Calculations on lead bismuth niobium oxide (Pb2BiNbO6) (space group No. 146) with LDA (remark: doubtful: it includes the strain energy of another functional's geometry) yield a ΔHf of -1.94 eV/atom.

Calculations on Sc2Ti2BiSb (space group Cmmm) with HSE06 (remark: doubtful: it includes the strain energy of another functional's geometry) yield a relative energy vs. I4mm ordering of 1.515 meV/atom.

With r2SCAN, we obtain for Sn5Si4C (space group No. 44) a volume of 24.2 Å3/atom.

With LAK, we obtain for MgTiCdGa intermetallic (space group No. 47) ((010) in-plane biaxial strain of -1.5%, no out-of-plane cell relaxation) a N(E) within ~0.2 eV of EF of 0.431 states/eV per atom and an average electron speed at the Fermi level of 4.656 10⁵ m/s.

With LDA, we obtain for Y3Co7Ni2 (space group R-3m) a magnetization M of 0.49 μ_B/atom.

With LDA, we obtain for tungsten aluminum oxide (WAlO4) (space group No. 65) a N(E) within ~0.2 eV of EF of 0.208 states/eV per atom.

With MACE-MPA-0 (machine-learned potential), we obtain for copper indium tin antimonide (Cu4In3Sn3Sb2) (space group No. 160) (remark: without LO-TO splitting) a highest-frequency Γ mode without LO–TO splitting of 126 1/cm.

Calculations on magnesium rhenium sulfide (MgReS4) (space group No. 65) with PBEsol yield a N(E) within ~0.2 eV of EF of 0.568 states/eV per atom, a spin polarization near the Fermi level of 2.74 % and a maximum atom-resolved spin moment of 0.631 μB.